Calculated properties

Ba2ZnF6 (space group P-3m1) | PBEsol | low-frequency dielectric constant: 16